Simulation summary

crystal & space group & case & method & remark & result \\
\hline
C10H10F4N2Zn & P21/c & - & r2SCAN+D3(BJ)-ATM & - & formation enthalpy -0.56 eV/atom \\
Sc2SiSe & R-3m & under uniaxial strain of +1.5% in the [11-20] direction & r2SCAN & - & lattice constant c 19.27 Å; mass per unit volume 3.920 g/cm^3; average nearest-neighbor distance 2.718 Å; shortest Sc–X distance (X in the first shell) 2.692 Å; largest Sc–ligand distance in the first coordination shell 2.815 Å; average transverse strain -0.400 % \\
TaAu5 & Cmmm & - & MACE-MPA-0 (machine-learned potential) & doubtful: it relaxed to a cell whose proportions differ from the given one's by over 8% & volume per atom 18.0 Å³ per atom \\
Cu2CdSnS4 & P1 & - & MACE-MPA-0 (machine-learned potential) & - & formation enthalpy -0.35 eV/atom \\
SrSb4O6Br2 & I4/mmm & - & r2SCAN+D3(BJ) & - & volume per atom 17.8 Å³ per atom \\
MgSnP2O8 & C2/m & - & WC & - & computed direct gap E_g,dir 2.932 eV \\
ordered Zr0.5Ti0.5S & Pmma & - & r2SCAN & - & average DOS within approximately ±0.2 eV of the Fermi level 0.488 states/eV per atom \\
PtCoAl & Pnma & - & r2SCAN & doubtful & energy relative to the C2/m phase 57.06 meV per atom \\
CsInCuSe2 & Cmme & - & PBEsol & - & average DOS within approximately ±0.2 eV of the Fermi level 0.622 states/eV per atom \\
Sb2STe2 & P2/m & under uniaxial strain of -2% in the [010] direction & r2SCAN+D3(BJ) & - & strong optical absorption onset E_onset at 10 μm⁻¹ 0.934 eV; optical reflectivity at a wavelength of 589 nm 61.19 %; refractive index at 589 nm 5.067; imaginary refractive index (589 nm) 3.926; refractive index at 193 nm 1.050; imaginary refractive index (193 nm) 1.644 \\
MnP-type IrSi & - & under uniaxial strain of +4.5% in the [010] direction & r2SCAN & - & computed electronic band gap 0.00 eV \\
CaEuFe4Si4 & Cmmm & biaxially strained by -3% in the (010) plane & SCAN+rVV10 & - & magnetization M 1.22 μB per atom \\
AgNi2AlTe4 & I-42m & on the lattice of AgZn2AlTe4 & MS-PBEl & - & computed electronic band gap 0.00 eV \\
FeCoSe & P-3m1 & - & r2SCAN+D3(BJ) & - & average DOS within approximately ±0.2 eV of the Fermi level 0.414 states/eV per atom; DOS spin polarization near E_F -74.69 %; max. atomic spin moment m_s 2.973 μB \\
ordered PbCd3Se3.5S0.5 & Cm & - & r2SCAN & - & formation enthalpy -0.64 eV/atom \\
SrSiO3 & Pm-3m & biaxially strained by -1% in the (001) plane & TASK & - & computed direct gap E_g,dir 6.122 eV \\